[DD-PBE0 on HSE06 geometries] 4H-SiC, hydrogen-phosphorus pair (H(i)–P(Si)), 4H polytype, charge +1, spin 1/2, on the hexagonal site of Si, about C3v symmetry, nucleus: C with 4 Si at 1.86 to 1.89 Å, 4.36 Å from the atom with the most spin, mean of 3 alike (remark: this charge is never the stable one): isotropic HFCC for ¹³C = 16.3 MHz, b(¹³C) (where A∥ = a + 2b) = 2.20 MHz, integrated spin magnetization in the atom's Voronoi volume = 0.021 electrons
[r2SCAN on HSE06 geometries] diamond (C), carbon vacancy, charge -1, spin 3/2, about Td symmetry, nucleus: C with 3 C at 1.50 Å, with the most spin, mean of 4 alike (remark: in a test radical the isotropic part was over 25% off the all-electron value): isotropic HFCC for ¹³C = 106 MHz, b(¹³C) (where A∥ = a + 2b) = 21.7 MHz